DFT results

Crystal & System & Functional & Remark & Ru Bader charge (ground state) [e] & Q_Bader of Ru (final state, incl. core-hole charge) [e] \\
\hline
pristine ruthenium (0001) substrate & surface Ru atom (bonded to 9 Ru, and to 2 C and Mg of the adsorbate; 0.1 Å above the adsorbate-free surface's top heavy atom; one of 2 alike) beside intact adsorbed MgCp2, surface concentration Γ = 0.99 nm⁻² & r2SCAN on r2SCAN+rVV10 geometries & partly dissociated, with a bond stretched by over 18% & 0.02 & -0.25 \\